Simulation summary

SnGe3Te4 in R3m, Hg substituting for Ge, 1 in 12 / PBE0 (remark: doubtful) / theoretical widest gap near the Fermi level: 0.773 eV / theoretical gap between filled and empty levels: 0.773 eV
delafossite LaCuO2 in R-3m, Na substituting for La, 1 in 8 / r2SCAN+D3(BJ) / theoretical widest gap near the Fermi level: 2.663 eV / theoretical gap between filled and empty levels: 0.000 eV
CdZn₃Se₂Te₂ in Pmm2, No. 25, chlorine substitutional on selenium (next to 4 Zn), 1 in 8 / HSE06 / theoretical widest gap near the Fermi level: 1.425 eV / theoretical gap between filled and empty levels: 0.000 eV
SnGeSi₁₀ in Pmm2, No. 25, aluminum substitutional on silicon (site 7 of 10), 1 in 20 / HSE06 / theoretical widest gap near the Fermi level: 0.405 eV / theoretical gap between filled and empty levels: 0.000 eV
In₃Al₃PAs₅ in Pm, No. 6, silicon substitutional on arsenic (site 3 of 5), 1 in 10 / r2SCANh (remark: doubtful) / theoretical widest gap near the Fermi level: 1.031 eV / net spin moment of the cell: 0.000 μB / largest spin moment on one atom: 0.000 μB
SnGeBi₂Te₅ in R3m, No. 160 / HSE06 / theoretical widest gap near the Fermi level: 0.423 eV / theoretical gap between filled and empty levels: 0.423 eV
Sc4HfTiO10 in Cm, neutral O vacancy (site 5 of 10), 48-atom cell / DD-RSH-CAM / theoretical widest gap near the Fermi level: 4.397 eV / theoretical gap between filled and empty levels: 2.224 eV
ReO3-type aluminum fluoride, neutral aluminum interstitial, 64-atom cell / HSE06 / theoretical widest gap near the Fermi level: 5.204 eV / theoretical gap between filled and empty levels: 0.000 eV; vs measured: undoped AlF3 (R-3c): band gap = 11.0 eV (approximate value)